Crystal & Symmetry & System & Method & Result \\
\hline
MgCd4Te5 & R3m & - & HSE06 & computed smallest direct gap 1.718 eV \\
ordered In$_{0.25}$Al$_{0.75}$P & No. 38 & at 6 GPa & r2SCAN & volume 20 Å³/atom \\
Al2 Si1 Te1 & No. 122 & - & PBEsol+D3(BJ) & hole mass (harmonic mean over directions) 0.241 m_e \\
ordered Cd$_{0.4}$Hg$_{0.4}$Zn$_{0.2}$S & No. 8 & - & r2SCAN & hole mass (harmonic mean over directions) 0.261 m_e \\